Calculated properties

Within rev-vdW-DF2, the reaction AlH3(N(CH3)3)* → AlH3* + N(CH3)3* on Al-terminated Al3Ta(110) precovered with 17.2 Al per nm² (A = 1.4 nm²) is found to have a length of the breaking Al-N bond in the transition state of 3.31 Å, a transition-state imaginary-mode wavenumber with immobile slab atoms, sign dropped of 8 1/cm, a total net Bader charge of the adsorbed species in the TS geometry of -0.96 e and a ZPE difference between transition state and initial state of -0.08 eV.

the reaction Al(dmap)I* → AlI* + dmap* on Al/Cu-terminated θ-CuAl2(101) (dmap: 1-dimethylamino-2-propoxide) was studied in rev-vdW-DF2, where its length of the breaking Al-N bond in the transition state equals 3.00 Å, its transition-state imaginary-mode wavenumber with immobile slab atoms, sign dropped equals 109 1/cm, its total net Bader charge of the adsorbed species in the TS geometry equals -0.48 e and its ZPE difference between transition state and initial state equals -0.06 eV.